{"compound": "Ga4P3N", "space_group": "P-43m, no. 215", "method": "CHGNet 0.3.0 (machine-learned potential)", "mixing enthalpy with respect to F-43m GaP and F-43m GaN [meV per atom]": 119.6}